Zr(CH3NCH2)(N(CH3)2)3 adsorbed on Al-terminated D023-ZrAl3(110)
functional: rev-vdW-DF2
d$_{min}$(Zr–Al), adsorbate Zr to surface Al: 2.92 Å
shortest Zr_ads–Zr_surf distance: 3.59 Å
d$_{min}$(C–Al), adsorbate C to surface Al: 2.06 Å
d$_{min}$(N–Al), adsorbate N to surface Al: 1.99 Å
longest Zr-N bond length in the adsorbate: 2.31 Å
longest C-N bond length in the adsorbate: 1.50 Å